{"compound": "hydrogen interstitial defect in amorphous In-Ga-Sn oxide of metal composition In:Ga:Sn = 4:1:1", "system": "S1 (155-atom structural model)", "method": "r2SCAN + transition-state theory", "remark": "a learned potential made the glass; the activation energy is too high, to judge by measurements", "activation energy of the defect's diffusivity (charge +1, 100 to 400 °C) [eV]": 1.29, "log10 of the diffusivity's Arrhenius prefactor in cm²/s (charge +1, 100 to 400 °C)": -2.4}
{"compound": "H_i defect in amorphous In-Ga oxide, cation ratio In:Ga = 3:1", "system": "S2 (180-atom structural model)", "method": "HSE06 + transition-state theory with r2SCAN prefactors", "remark": "a learned potential made the glass; the activation energy is too high, to judge by measurements", "activation energy of the defect's diffusivity (charge +1, 100 to 400 °C) [eV]": 1.19, "log10 of the diffusivity's Arrhenius prefactor in cm²/s (charge +1, 100 to 400 °C)": -1.9}
{"compound": "H_i defect in amorphous In-Ga oxide, cation ratio In:Ga = 1:2", "system": "mean over samples", "method": "r2SCAN + transition-state theory", "remark": "a learned potential made the glass; the activation energy is too high, to judge by measurements", "activation energy of the defect's diffusivity (charge +1, 100 to 400 °C) [eV]": 1.29}
{"compound": "O-vacancy defect in a-In-Ga-Zn-O of metal composition In:Ga:Zn = 3:2:1 (atomic)", "system": "S7 (174-atom structural model)", "method": "HSE06 + transition-state theory with r2SCAN prefactors", "remark": "a learned potential made the glass; not checked against measurements", "activation energy of the defect's diffusivity (charge +2, 100 to 400 °C) [eV]": 1.08, "log10 of the diffusivity's Arrhenius prefactor in cm²/s (charge +2, 100 to 400 °C)": -1.9}
{"compound": "hydrogen interstitial defect in amorphous In-Ga-Zn oxide of metal composition In:Ga:Zn = 5:1:3", "system": "S6 (168-atom structural model)", "method": "HSE06 + transition-state theory with r2SCAN prefactors", "remark": "a learned potential made the glass; the activation energy is too high, to judge by measurements", "activation energy of the defect's diffusivity (charge +1, 100 to 400 °C) [eV]": 1.34, "log10 of the diffusivity's Arrhenius prefactor in cm²/s (charge +1, 100 to 400 °C)": -0.9}
{"compound": "hydrogen interstitial defect in amorphous In-Ga-Zn oxide of metal composition In:Ga:Zn = 1:3:6", "system": "S7 (154-atom structural model)", "method": "r2SCAN + transition-state theory", "remark": "a learned potential made the glass; the activation energy is too high, to judge by measurements", "activation energy of the defect's diffusivity (charge +1, 100 to 400 °C) [eV]": 1.11, "log10 of the diffusivity's Arrhenius prefactor in cm²/s (charge +1, 100 to 400 °C)": -1.3}
{"compound": "O-vacancy defect in an a-Ga-Zn-O film composition of Ga:Zn = 1:2 (atomic)", "system": "S5 (156-atom structural model)", "method": "HSE06 (relaxed in HSE06) + transition-state theory with r2SCAN prefactors", "remark": "a learned potential made the glass; not checked against measurements", "activation energy of the defect's diffusivity (charge +2, 100 to 400 °C) [eV]": 1.62, "log10 of the diffusivity's Arrhenius prefactor in cm²/s (charge +2, 100 to 400 °C)": 0.4}
{"compound": "H_i defect in amorphous Ga-Zn oxide, cation ratio Ga:Zn = 1:1", "system": "S4 (162-atom structural model)", "method": "HISS + transition-state theory with r2SCAN prefactors", "remark": "a learned potential made the glass; the activation energy is too high, to judge by measurements; the highest saddle's energy is only estimated", "activation energy of the defect's diffusivity (charge +1, 100 to 400 °C) [eV]": 1.57, "log10 of the diffusivity's Arrhenius prefactor in cm²/s (charge +1, 100 to 400 °C)": -0.9}
{"compound": "O-vacancy defect in a-In-Ga-Zn-O of metal composition In:Ga:Zn = 1:1:2 (atomic)", "system": "S3 (162-atom structural model)", "method": "HISS + transition-state theory with r2SCAN prefactors", "remark": "a learned potential made the glass; not checked against measurements", "activation energy of the defect's diffusivity (charge +2, 100 to 400 °C) [eV]": 1.88, "log10 of the diffusivity's Arrhenius prefactor in cm²/s (charge +2, 100 to 400 °C)": 0.8}
{"compound": "O-vacancy defect in a-In-Ga-Zn-O of metal composition In:Ga:Zn = 1:1:4 (atomic)", "system": "S1 (156-atom structural model)", "method": "r2SCAN + transition-state theory", "remark": "a learned potential made the glass; not checked against measurements", "activation energy of the defect's diffusivity (charge +2, 100 to 400 °C) [eV]": 1.53, "log10 of the diffusivity's Arrhenius prefactor in cm²/s (charge +2, 100 to 400 °C)": -1.7}
{"compound": "hydrogen interstitial defect in amorphous In-Ga-Zn oxide of metal composition In:Ga:Zn = 3:1:1", "system": "mean over samples", "method": "HSE06 (relaxed in HSE06) + transition-state theory with r2SCAN prefactors", "remark": "a learned potential made the glass; the activation energy is too high, to judge by measurements", "activation energy of the defect's diffusivity (charge +1, 100 to 400 °C) [eV]": 1.28}
{"compound": "H_i defect in amorphous In-Zn oxide, cation ratio In:Zn = 2:1", "system": "S8 (168-atom structural model)", "method": "DD-PBE0 + transition-state theory with r2SCAN prefactors", "remark": "a learned potential made the glass; the activation energy is too high, to judge by measurements; corrected for the glass's own relaxation", "activation energy of the defect's diffusivity (charge +1, 100 to 400 °C) [eV]": 1.26, "log10 of the diffusivity's Arrhenius prefactor in cm²/s (charge +1, 100 to 400 °C)": -0.9}
{"compound": "H_i defect in amorphous Ga-Zn oxide, cation ratio Ga:Zn = 2:1", "system": "S4 (168-atom structural model)", "method": "DD-PBE0 + transition-state theory with r2SCAN prefactors", "remark": "a learned potential made the glass; the activation energy is too high, to judge by measurements", "activation energy of the defect's diffusivity (charge +1, 100 to 400 °C) [eV]": 1.43, "log10 of the diffusivity's Arrhenius prefactor in cm²/s (charge +1, 100 to 400 °C)": -0.6}
{"compound": "O-vacancy defect in a-In-Ga-Zn-O of metal composition In:Ga:Zn = 2:1:1 (atomic)", "system": "S1 (171-atom structural model)", "method": "HSE06 + transition-state theory with r2SCAN prefactors", "remark": "a learned potential made the glass; not checked against measurements; corrected for the glass's own relaxation", "activation energy of the defect's diffusivity (charge +2, 100 to 400 °C) [eV]": 1.45, "log10 of the diffusivity's Arrhenius prefactor in cm²/s (charge +2, 100 to 400 °C)": -0.5}
{"compound": "O-vacancy defect in a-In-Ga-Zn-O of metal composition In:Ga:Zn = 1:3:2 (atomic)", "system": "S2 (168-atom structural model)", "method": "HSE06 (relaxed in HSE06) + transition-state theory with r2SCAN prefactors", "remark": "a learned potential made the glass; not checked against measurements", "activation energy of the defect's diffusivity (charge +2, 100 to 400 °C) [eV]": 1.97, "log10 of the diffusivity's Arrhenius prefactor in cm²/s (charge +2, 100 to 400 °C)": -0.7}
{"compound": "hydrogen interstitial defect in amorphous In-Ga-Zn oxide of metal composition In:Ga:Zn = 1:4:1", "system": "S1 (174-atom structural model)", "method": "HSE06 + transition-state theory with r2SCAN prefactors", "remark": "a learned potential made the glass; the activation energy is too high, to judge by measurements", "activation energy of the defect's diffusivity (charge +1, 100 to 400 °C) [eV]": 1.16, "log10 of the diffusivity's Arrhenius prefactor in cm²/s (charge +1, 100 to 400 °C)": -1.8}
{"compound": "hydrogen interstitial in a-In2O3", "system": "S1 (180-atom structural model)", "method": "DD-PBE0 + transition-state theory with r2SCAN prefactors", "remark": "a learned potential made the glass; the activation energy is too high, to judge by measurements", "activation energy of the defect's diffusivity (charge +1, 100 to 400 °C) [eV]": 1.07, "log10 of the diffusivity's Arrhenius prefactor in cm²/s (charge +1, 100 to 400 °C)": -2.2}
{"compound": "interstitial H in amorphous In-Ga-Zn oxide (In:Ga:Zn = 2:1:2)", "system": "mean over samples", "method": "r2SCAN + transition-state theory", "remark": "a learned potential made the glass; the activation energy is too high, to judge by measurements", "activation energy of the defect's diffusivity (charge +1, 100 to 400 °C) [eV]": 1.23}
{"compound": "O-vacancy defect in an a-In-Zn-O film composition of In:Zn = 5:1 (atomic)", "system": "S2 (174-atom structural model)", "method": "r2SCAN + transition-state theory", "remark": "a learned potential made the glass; not checked against measurements", "activation energy of the defect's diffusivity (charge +2, 100 to 400 °C) [eV]": 1.04, "log10 of the diffusivity's Arrhenius prefactor in cm²/s (charge +2, 100 to 400 °C)": -3.1}
{"compound": "hydrogen interstitial defect in amorphous In-Ga-Zn oxide of metal composition In:Ga:Zn = 1:2:1", "system": "S3 (171-atom structural model)", "method": "DD-PBE0 + transition-state theory with r2SCAN prefactors", "remark": "a learned potential made the glass; the activation energy is too high, to judge by measurements", "activation energy of the defect's diffusivity (charge +1, 100 to 400 °C) [eV]": 1.28, "log10 of the diffusivity's Arrhenius prefactor in cm²/s (charge +1, 100 to 400 °C)": -1.1}
{"compound": "low-density amorphous InGaZnO4 (5.53 g/cm³) with an O vacancy", "system": "S3 (168-atom structural model)", "method": "HISS + transition-state theory with r2SCAN prefactors", "remark": "a learned potential made the glass; not checked against measurements; corrected for the glass's own relaxation", "activation energy of the defect's diffusivity (charge +2, 100 to 400 °C) [eV]": 1.52, "log10 of the diffusivity's Arrhenius prefactor in cm²/s (charge +2, 100 to 400 °C)": 0.4}
{"compound": "O-vacancy defect in an a-In-Zn-O film composition of In:Zn = 1:1 (atomic)", "system": "mean over samples", "method": "HISS + transition-state theory with r2SCAN prefactors", "remark": "a learned potential made the glass; not checked against measurements", "activation energy of the defect's diffusivity (charge +2, 100 to 400 °C) [eV]": 1.36}
{"compound": "O-vacancy defect in an a-In-Zn-O film composition of In:Zn = 1:5 (atomic)", "system": "S4 (150-atom structural model)", "method": "r2SCAN + transition-state theory", "remark": "a learned potential made the glass; not checked against measurements; the highest saddle's energy is only estimated", "activation energy of the defect's diffusivity (charge +2, 100 to 400 °C) [eV]": 1.09, "log10 of the diffusivity's Arrhenius prefactor in cm²/s (charge +2, 100 to 400 °C)": -1.6}
{"compound": "H_i defect in amorphous In-Ga oxide, cation ratio In:Ga = 2:1", "system": "S5 (180-atom structural model)", "method": "DD-PBE0 + transition-state theory with r2SCAN prefactors", "remark": "a learned potential made the glass; the activation energy is too high, to judge by measurements", "activation energy of the defect's diffusivity (charge +1, 100 to 400 °C) [eV]": 1.18, "log10 of the diffusivity's Arrhenius prefactor in cm²/s (charge +1, 100 to 400 °C)": -1.7}
{"compound": "an O vacancy in amorphous In-Ga-Zn oxide (In:Ga:Zn = 2:3:1)", "system": "174-atom sample no. 6", "method": "HISS + transition-state theory with r2SCAN prefactors", "remark": "a learned potential made the glass; not checked against measurements; the highest saddle's energy is only estimated; a lower path may be missing", "activation energy of the defect's diffusivity (charge +2, 100 to 400 °C) [eV]": 1.73, "log10 of the diffusivity's Arrhenius prefactor in cm²/s (charge +2, 100 to 400 °C)": -0.5}
{"compound": "hydrogen interstitial in a-Ga2O3", "system": "S5 (180-atom structural model)", "method": "r2SCAN + transition-state theory", "remark": "a learned potential made the glass; the activation energy is too high, to judge by measurements", "activation energy of the defect's diffusivity (charge +1, 100 to 400 °C) [eV]": 1.36, "log10 of the diffusivity's Arrhenius prefactor in cm²/s (charge +1, 100 to 400 °C)": -1.3}
{"compound": "O-vacancy defect in a-In-Ga-Zn-O of metal composition In:Ga:Zn = 3:1:2 (atomic)", "system": "S7 (168-atom structural model)", "method": "HISS + transition-state theory with r2SCAN prefactors", "remark": "a learned potential made the glass; not checked against measurements; the highest saddle's energy is only estimated", "activation energy of the defect's diffusivity (charge +2, 100 to 400 °C) [eV]": 1.93, "log10 of the diffusivity's Arrhenius prefactor in cm²/s (charge +2, 100 to 400 °C)": -0.4}
{"compound": "O-vacancy defect in an a-In-Ga-O film composition of In:Ga = 1:5 (atomic)", "system": "S6 (180-atom structural model)", "method": "HSE06 + transition-state theory with r2SCAN prefactors", "remark": "a learned potential made the glass; not checked against measurements; corrected for the glass's own relaxation", "activation energy of the defect's diffusivity (charge +2, 100 to 400 °C) [eV]": 1.95, "log10 of the diffusivity's Arrhenius prefactor in cm²/s (charge +2, 100 to 400 °C)": -0.8}
{"compound": "H_i defect in amorphous In-Ga oxide, cation ratio In:Ga = 1:1", "system": "S8 (180-atom structural model)", "method": "HISS + transition-state theory with r2SCAN prefactors", "remark": "a learned potential made the glass; the activation energy is too high, to judge by measurements; the highest saddle's energy is only estimated", "activation energy of the defect's diffusivity (charge +1, 100 to 400 °C) [eV]": 1.72, "log10 of the diffusivity's Arrhenius prefactor in cm²/s (charge +1, 100 to 400 °C)": -0.5}
{"compound": "interstitial H in amorphous In-Ga-Zn oxide (In:Ga:Zn = 4:1:1)", "system": "174-atom sample no. 3", "method": "HISS + transition-state theory with r2SCAN prefactors", "remark": "a learned potential made the glass; the activation energy is too high, to judge by measurements", "activation energy of the defect's diffusivity (charge +1, 100 to 400 °C) [eV]": 1.34, "log10 of the diffusivity's Arrhenius prefactor in cm²/s (charge +1, 100 to 400 °C)": -1.9}
{"compound": "O-vacancy defect in an a-In-Zn-O film composition of In:Zn = 1:3 (atomic)", "system": "S4 (153-atom structural model)", "method": "r2SCAN + transition-state theory", "remark": "a learned potential made the glass; not checked against measurements", "activation energy of the defect's diffusivity (charge +2, 100 to 400 °C) [eV]": 1.16, "log10 of the diffusivity's Arrhenius prefactor in cm²/s (charge +2, 100 to 400 °C)": -3.2}
{"compound": "interstitial H in amorphous In-Zn oxide (In:Zn = 1:2)", "system": "mean over samples", "method": "HSE06 + transition-state theory with r2SCAN prefactors", "remark": "a learned potential made the glass; the activation energy is too high, to judge by measurements", "activation energy of the defect's diffusivity (charge +1, 100 to 400 °C) [eV]": 1.26}